Compound; Symmetry; Case; Functional; Remark; Substitutional energy [eV]
ilmenite-type ZnTiO3; R-3; Mg substituting for Ti, 1 in 8; r2SCAN+D3(BJ); -; 6.47
ordered Cd0.6Zn0.4S0.6Te0.4; Cm, No. 8; Hg at the Cd position (site 3 of 3), 1 out of 9; SevenNet-l3i5 (machine-learned potential); -; 0.94
RbGaSbH; P3m1, No. 156; Te at the Sb position, 1 out of 9; DFT (LDA); doubtful: it includes the strain energy of another functional's geometry; 0.02
scheelite-type zirconium(IV) silicate; -; Re at the Zr position, 1 out of 8; DFT-PBEsol; -; 9.55
ordered Hf0.5Ti1.5CN; P4/mmm, No. 123; Sn at the Ti position (next to 4 C and 2 N), 1 out of 12; DFT (LDA); doubtful: it includes the strain energy of another functional's geometry; 6.45
hcp Co; P63/mmc; Zr substituting for Co, 1 in 36; DFT-r2SCAN; -; 0.69
6R-tantalum(IV) selenide; -; Ba at the Ta position (site 2 of 2), 1 out of 8; rVV10; -; 2.01
Mg3Cd3Zn2S8; P-4; Li substituting for Mg (site 1 of 2), 1 in 6; r2SCAN+D3(BJ); -; 2.18